Calculated properties

Calculations on As substituting for In at an intrinsic stacking fault (ISF) on (111) in cubic In1 P1 (space group F-43m, no. 216) (net charge 0 e) with r2SCAN (VASP) yield a net atomic charge of As from Bader analysis, site nearest the fault plane of 0.4 e, a d_min(As–P) at the site closest to the fault plane of 2.551 Å, an off-center displacement of As at the site closest to the fault plane of 0.02 Å, an arsenic Bader net charge away from the fault (bulk-like site) of 0.4 e, a shortest As–P bond length far from the fault of 2.550 Å and an off-center displacement of As far from the fault of 0.00 Å.
With ωB97M-V with measured sublimation enthalpies, we obtain for the reaction Ru(acac)2(CO)2(g) + 2 CH3CH2OH(g) → Ru(s) + 2 CH3CHO(g) + 9/2 C2H4(g) + 3 CO2(g) (acac: acetylacetonate) (remark: this method missed its lab check) a ΔH_rxn(298 K) of 2.87 eV.
With r2SCAN-D4//ωB97X-D3(BJ), we obtain for the gas-phase ligand-exchange reaction PtCl2(CO)2 + Al(CH3)3 → Pt(CH3)Cl(CO)2 + Al(CH3)2Cl (remark: not checked against measurements) a molar reaction enthalpy ΔrH at T = 298 K of -106.4 kJ mol⁻¹.
Calculations on Rh on the W site (Rh_W) in 2H-WS2 (space group P63/mmc, no. 194) (growth conditions chosen to minimise the dopant's formation energy, chemical potentials of -1.17 eV (Rh) and -2.15 eV (W) referenced to the elements) with r2SCAN+rVV10 with HSE06 band edges (remark: the defect may not keep this charge in a larger cell; not checked against measurements) yield a formation energy (charge +3, Fermi level at VBM) of 3.56 eV and a formation energy (charge +2, Fermi level at VBM) of 3.00 eV.